| compound | space group | functional | remark | result | measured |
|---|---|---|---|---|---|
| YMg3Pt4Sb4 | P-43m | DFT-r2SCAN | - | calculated density 9.148 g/cm³; average nearest-neighbor distance ⟨dNN⟩ 2.743 angstrom; cell parameter a 6.378 angstrom; average distance from Mg to its 4 nearest neighbors 2.744 angstrom; average distance from Y to its 4 nearest neighbors 2.818 angstrom | - |
| CaFe2Si2N | I4/mmm | DFT-r2SCAN | - | calculated density 4.415 g/cm³; average nearest-neighbor distance ⟨dNN⟩ 2.062 angstrom; cell parameter a 3.647 angstrom; unit cell dimension c 12.55 angstrom; average nearest-neighbor distance at the 4-coordinate Fe site 2.305 angstrom | - |
| Hg2MgSTe2 | Cm | DFT-r2SCAN | - | calculated density 6.301 g/cm³; average nearest-neighbor distance ⟨dNN⟩ 2.612 angstrom; cell parameter a 14.75 angstrom; b-axis length 4.491 angstrom; unit cell dimension c 6.242 angstrom; β (conventional cell) 114.8 ° | - |
| CdS | P3121 | DFT-PBEsol | doubtful: the cell may not be fully relaxed | calculated density 5.460 g/cm³; average nearest-neighbor distance ⟨dNN⟩ 2.544 angstrom; cell parameter a 4.017 angstrom; average nearest-neighbor distance at the 4-coordinate S site 2.551 angstrom | CdS (greenockite, P63mc): density 4.824 g/cm³ (calculated from cell, X-ray cell) |
| ScIn2SbTe6 | Pm | r2SCAN+rVV10 | - | calculated density 5.658 g/cm³; average nearest-neighbor distance ⟨dNN⟩ 2.836 angstrom; cell parameter a 7.563 angstrom; b-axis length 4.326 angstrom; unit cell dimension c 10.71 angstrom; β (conventional cell) 103.2 ° | - |
| Pt2Cu | I4/mmm | DFT-r2SCAN | - | calculated density 17.85 g/cm³; average nearest-neighbor distance ⟨dNN⟩ 2.643 angstrom; cell parameter a 2.733 angstrom; unit cell dimension c 11.29 angstrom; average nearest-neighbor distance at the 12-coordinate Pt site 2.730 angstrom | - |
| Mg3Sc3Cu2 | P-62m | DFT-r2SCAN | - | calculated density 3.456 g/cm³; average nearest-neighbor distance ⟨dNN⟩ 2.835 angstrom; cell parameter a 7.439 angstrom; unit cell dimension c 3.358 angstrom; average nearest-neighbor distance at the 11-coordinate Cu site 2.926 angstrom | - |
| LiNi2Si | Fm-3m | DFT-r2SCAN | - | calculated density 6.130 g/cm³; average nearest-neighbor distance ⟨dNN⟩ 2.376 angstrom; cell parameter a 5.487 angstrom; average nearest-neighbor distance at the 8-coordinate Ni site 2.376 angstrom | - |
| CdPbBr6 | R-3 | DFT-r2SCAN | - | calculated density 5.290 g/cm³; average nearest-neighbor distance ⟨dNN⟩ 2.756 angstrom; cell parameter a 6.810 angstrom; unit cell dimension c 18.74 angstrom; average nearest-neighbor distance at the 6-coordinate Pb site 2.752 angstrom | - |
| AlTe | I4/mcm | DFT-r2SCAN | - | calculated density 4.461 g/cm³; average nearest-neighbor distance ⟨dNN⟩ 2.800 angstrom; cell parameter a 8.352 angstrom; unit cell dimension c 6.599 angstrom; average distance from Al to its 4 nearest neighbors 3.017 angstrom | - |
| ScCuS2 | P-421m | DFT-r2SCAN | - | calculated density 4.047 g/cm³; average nearest-neighbor distance ⟨dNN⟩ 2.422 angstrom; cell parameter a 5.994 angstrom; unit cell dimension c 3.943 angstrom; average nearest-neighbor distance at the 6-coordinate Sc site 2.582 angstrom | - |
| Sc2Cu3Zn | P-3m1 | DFT-r2SCAN | - | calculated density 6.232 g/cm³; average nearest-neighbor distance ⟨dNN⟩ 2.663 angstrom; cell parameter a 4.418 angstrom; unit cell dimension c 5.453 angstrom; average nearest-neighbor distance at the 8-coordinate Cu site 2.717 angstrom | - |
| Rh4Fe | I4/m | DFT-r2SCAN | not the ground state | calculated density 11.46 g/cm³; average nearest-neighbor distance ⟨dNN⟩ 2.652 angstrom; cell parameter a 5.968 angstrom; unit cell dimension c 3.805 angstrom; average nearest-neighbor distance at the 12-coordinate Fe site 2.675 angstrom | - |
| LaAg2Pt3 | Cmmm | DFT-r2SCAN | - | calculated density 13.29 g/cm³; average nearest-neighbor distance ⟨dNN⟩ 2.771 angstrom; cell parameter a 5.413 angstrom; b-axis length 9.511 angstrom; unit cell dimension c 4.561 angstrom; average nearest-neighbor distance at the 8-coordinate Ag site 2.763 angstrom | - |
| NbTa3Ru2 | Amm2 | DFT-r2SCAN | - | calculated density 14.13 g/cm³; average nearest-neighbor distance ⟨dNN⟩ 2.730 angstrom; cell parameter a 4.546 angstrom; b-axis length 3.169 angstrom; unit cell dimension c 13.67 angstrom; average distance from Ta to its 8 nearest neighbors 2.776 angstrom | - |
| Nb2Ta2CN3 | Pm | DFT-r2SCAN | - | calculated density 11.39 g/cm³; average nearest-neighbor distance ⟨dNN⟩ 2.222 angstrom; cell parameter a 5.737 angstrom; b-axis length 2.972 angstrom; unit cell dimension c 5.888 angstrom; β (conventional cell) 119.1 ° | - |
| Ge7S5SeTe | R3m | DFT-PBEsol | - | calculated density 5.036 g/cm³; average nearest-neighbor distance ⟨dNN⟩ 2.612 angstrom; cell parameter a 3.846 angstrom; unit cell dimension c 67.58 angstrom; average nearest-neighbor distance at the 6-coordinate Ge site 2.751 angstrom | - |
| Rb2PdSeS | C2/m | DFT-r2SCAN | - | calculated density 4.601 g/cm³; average nearest-neighbor distance ⟨dNN⟩ 2.827 angstrom; cell parameter a 8.397 angstrom; b-axis length 9.995 angstrom; unit cell dimension c 7.459 angstrom; β (conventional cell) 116.4 ° | - |
| Sc4SeS5 | Pm | DFT-r2SCAN | - | calculated density 3.090 g/cm³; average nearest-neighbor distance ⟨dNN⟩ 2.525 angstrom; cell parameter a 6.504 angstrom; b-axis length 3.757 angstrom; unit cell dimension c 9.459 angstrom; β (conventional cell) 103.0 ° | - |
| Zr2InN | P63/mmc | DFT-r2SCAN | - | calculated density 7.395 g/cm³; average nearest-neighbor distance ⟨dNN⟩ 2.486 angstrom; cell parameter a 3.292 angstrom; unit cell dimension c 14.90 angstrom; average nearest-neighbor distance at the 3-coordinate Zr site 2.275 angstrom | density 7.53 g/cm³ (theoretical density from lattice parameters), a = 3.27, c = 14.83 Å (MAX phase) |
| CsAuCuTe2 | Cmme | DFT-r2SCAN | - | calculated density 6.494 g/cm³; average nearest-neighbor distance ⟨dNN⟩ 2.806 angstrom; cell parameter a 6.845 angstrom; b-axis length 12.71 angstrom; unit cell dimension c 7.625 angstrom; average nearest-neighbor distance at the 4-coordinate Cu site 2.584 angstrom | - |
| SrCaHg2Sn2 | P3m1 | DFT-PBEsol | - | calculated density 7.935 g/cm³; average nearest-neighbor distance ⟨dNN⟩ 2.995 angstrom; cell parameter a 4.859 angstrom; unit cell dimension c 7.843 angstrom; mean first-shell distance ⟨R⟩ for the Hg site 2.989 angstrom | - |
| Mo3WSe12 | R-3 | DFT-r2SCAN | - | calculated density 6.684 g/cm³; average nearest-neighbor distance ⟨dNN⟩ 2.482 angstrom; cell parameter a 12.59 angstrom; unit cell dimension c 7.704 angstrom; average distance from W to its 6 nearest neighbors 2.481 angstrom; average distance from Mo to its 6 nearest neighbors 2.487 angstrom | - |
| Sc2GaAl3P6 | P31m | DFT-r2SCAN | - | calculated density 2.641 g/cm³; average nearest-neighbor distance ⟨dNN⟩ 2.395 angstrom; cell parameter a 6.912 angstrom; unit cell dimension c 6.481 angstrom; average distance from Sc to its 4 nearest neighbors 2.539 angstrom | - |